{"formula": "ordered PtS0.5Se1.5", "sg": "P2_1/m", "case": "2D sheet, 1-layer-thick film", "xc": "r2SCAN+D3(BJ)", "cleavage energy [J/m²]": 0.43}
{"formula": "At", "sg": "Cmce", "case": "2D sheet, 1-layer-thick film", "xc": "rVV10", "cleavage energy [J/m²]": 0.29}
{"formula": "Ta2Te3", "sg": "P2_1/m", "case": "2D sheet, 2L", "xc": "r2SCAN+D3(BJ)", "cleavage energy [J/m²]": 0.49}
{"formula": "NbWSnS6", "sg": "Cm", "case": "sheet, 2 layers", "xc": "r2SCAN+D3(BJ)", "cleavage energy [J/m²]": 0.41}
{"formula": "S10Sn4Zr", "sg": "C2/m", "case": "2D sheet, 1-layer-thick film", "xc": "r2SCAN+D3(BJ)", "cleavage energy [J/m²]": 0.29}
{"formula": "Pt2SSe5Ta", "sg": "Cm", "case": "2D sheet, 1-layer-thick film", "xc": "rVV10", "cleavage energy [J/m²]": 0.45}
{"formula": "16H polytype of CdI2", "sg": "P6_3mc", "case": "2D sheet, 2L", "xc": "rVV10", "cleavage energy [J/m²]": 0.28}
{"formula": "S3SeTaW", "sg": "Cm", "case": "2D sheet, 1-layer-thick film", "xc": "rVV10", "cleavage energy [J/m²]": 0.48}
{"formula": "Se6Ti2V", "sg": "C2/m", "case": "2D sheet, 2L", "xc": "rVV10", "cleavage energy [J/m²]": 0.42}
{"formula": "Nb2PtTe6", "sg": "C2/m", "case": "2D sheet, 1-layer-thick film", "xc": "rVV10", "cleavage energy [J/m²]": 0.47}
{"formula": "ordered MoSe1.5Te0.5", "sg": "C2/m", "case": "2D sheet, 2L", "xc": "rVV10", "cleavage energy [J/m²]": 0.48}
{"formula": "HfVS2Se2", "sg": "Cm", "case": "sheet, 2 layers", "xc": "r2SCAN+D3(BJ)-ATM", "cleavage energy [J/m²]": 0.30}
{"formula": "In2S3", "sg": "Cmc2_1", "case": "2D sheet, 1-layer-thick film", "xc": "rVV10", "cleavage energy [J/m²]": 0.36}
{"formula": "MnCo2Se6", "sg": "C2/m", "case": "sheet, 2 layers", "xc": "r2SCAN+rVV10", "cleavage energy [J/m²]": 0.50}
{"formula": "ZrGeSeTe3", "sg": "Cmc21", "case": "sheet, 1 layer", "xc": "HSE06+D3", "cleavage energy [J/m²]": 0.25}
{"formula": "GaInSeTe", "sg": "P6_3mc", "case": "2D sheet, 3L", "xc": "r2SCAN+rVV10", "cleavage energy [J/m²]": 0.27}
{"formula": "PtTaTe5", "sg": "Cmcm", "case": "2D sheet, 1-layer-thick film", "xc": "r2SCAN+D3(BJ)", "cleavage energy [J/m²]": 0.40}
{"formula": "ordered In0.5Ga0.5Te", "sg": "P3m1", "case": "2D sheet, 1-layer-thick film", "xc": "HSE06+D3", "cleavage energy [J/m²]": 0.17}
{"formula": "Ni2TaTe2", "sg": "Pnma", "case": "2D sheet, 1-layer-thick film", "xc": "rVV10", "cleavage energy [J/m²]": 0.46}
{"formula": "B2O9S2", "sg": "C2", "case": "2D sheet, 2L", "xc": "r2SCAN+D4", "cleavage energy [J/m²]": 0.21}
{"formula": "NiTeS", "sg": "P3m1", "case": "sheet, 1 layer", "xc": "DFT-LDA", "cleavage energy [J/m²]": 0.84}
{"formula": "BiSeI", "sg": "P21/m", "case": "sheet, 3 layers", "xc": "HSE06+D3", "cleavage energy [J/m²]": 0.16}
{"formula": "CaGe2P2", "sg": "R-3m", "case": "2D sheet, 1-layer-thick film", "xc": "DFT-LDA", "cleavage energy [J/m²]": 0.85}
{"formula": "GeSSe3Zr", "sg": "Cmc2_1", "case": "2D sheet, 2L", "xc": "rVV10", "cleavage energy [J/m²]": 0.44}
{"formula": "3R-WS2", "sg": "R3m", "case": "sheet, 3 layers", "xc": "rev-vdW-DF2", "cleavage energy [J/m²]": 0.40}
{"formula": "O4TaW", "sg": "Cm", "case": "2D sheet, 2L", "xc": "r2SCAN+D3(BJ)", "cleavage energy [J/m²]": 0.46}
{"formula": "ordered Hf0.5Ti0.5S2", "sg": "C2/m", "case": "2D sheet, 3L", "xc": "r2SCAN+rVV10", "cleavage energy [J/m²]": 0.34}
{"formula": "Ti2Mo3S10", "sg": "Cm", "case": "sheet, 2 layers", "xc": "r2SCAN+D3(BJ)", "cleavage energy [J/m²]": 0.49}
{"formula": "2H-S2Sn", "case": "2D sheet, 5L", "xc": "rev-vdW-DF2", "cleavage energy [J/m²]": 0.30}
{"formula": "Nb2Mo2O11", "sg": "R-3m", "case": "sheet, 2 layers", "xc": "rVV10", "cleavage energy [J/m²]": 0.50}
{"formula": "PtS2", "sg": "Pbca", "case": "sheet, 4 layers", "xc": "rev-vdW-DF2", "cleavage energy [J/m²]": 0.39}
{"formula": "PtS6Ta2", "sg": "C2/m", "case": "2D sheet, 2L", "xc": "rVV10", "cleavage energy [J/m²]": 0.47}